Computed values

compound; method; valence-band offset (La2Zr2O7 minus ZnSe) [eV]; conduction-band offset (La2Zr2O7 minus ZnSe) [eV]
pyrochlore La2Zr2O7(110)/cubic ZnSe(110) stack; r2SCAN+rVV10 with HSE06 band edges; -1.95; 1.25